First-principles data

According to WC, La substituting for Y in YAl6 [P4/nbm] (1 in 4) has a N(E) within ~0.4 eV of EF of 0.286 states/eV per atom.

According to r2SCAN, Heusler TiPd₂Al [#225] has a N(E) within ~0.4 eV of EF of 0.706 states/eV per atom.

According to r2SCAN, Ag₃TeS₃ [#11] has a N(E) within ~0.4 eV of EF of 0.209 states/eV per atom.

According to r2SCAN+rVV10, Fe substituting for Co in TiCoSi [P-62m] (1 in 9) has a N(E) within ~0.4 eV of EF of 0.608 states/eV per atom.